First-principles data

At the DFT (r2SCAN) level, tetragonal iron aluminum silicide FeAlSi (P4mm, #99) shows a bulk elastic modulus of 116 GPa.

At the DFT (r2SCAN) level, rhombohedral strontium lanthanum nitride Sr2LaN2 (R-3m, #166) shows a bulk elastic modulus of 42 GPa.

At the r²SCAN+U level, monoclinic calcium vanadium oxide CaV3O8 (C2/m, #12) shows a bulk elastic modulus of 70 GPa.

According to DFT (r2SCAN), hexagonal hafnium tungsten silicide HfWSi (P-62m, #189) has a bulk elastic modulus of 207 GPa.

At the r²SCAN+U level, monoclinic CoCu2B2O6 (P21/c, #14) shows a bulk elastic modulus of 117 GPa.

According to r²SCAN+rVV10, tetragonal Ca4As2S (I-42d, #122) has a bulk elastic modulus of 50 GPa.

At the r²SCAN+U level, magnesite (MgCO3) (R-3c) shows a bulk elastic modulus of 117 GPa. As measured, it has a bulk modulus of 114 GPa (magnesite, single crystal, 298 K, adiabatic).

At the DFT (r2SCAN) level, orthorhombic yttrium copper gallium germanide Y2CuGaGe2 (Pmm2, #25) shows a bulk elastic modulus of 92 GPa.